{"formula": "adsorbate-free Cu (111) facet", "case": "surface Cu atom (bonded to 9 Cu, and to N of the adsorbate; 0.3 Å above the adsorbate-free surface's top heavy atom) beside intact adsorbed trimethyl(pyrrolidino)silane, adsorbate coverage of 0.67 per nm²", "xc": "r2SCAN+rVV10", "min. Cu-Cu bond distance [Å]": 2.53, "d_max(Cu–Cu) [Å]": 2.70, "interatomic distance of the Cu-N bond (substrate to adsorbate) [Å]": 2.36}